First-principles data

Within MACE-MPA-0 (machine-learned potential), CuMg$_{3}$O$_{4}$ in Pm-3m, No. 221 is found to have an energy of mixing from MgO and CuO in the Fm-3m structure of -23.64 meV/atom.